With GFN1-xTB (tight binding), we obtain for tetragonal ordered Si0.5Sn0.25Ge0.25 (space group P-4m2, #115) a highest zone-centre vibration of the computed cell of 352.4 cm⁻¹ and an energy of mixing from SiSn and SiGe in the F-43m structure of -130.1 meV/atom.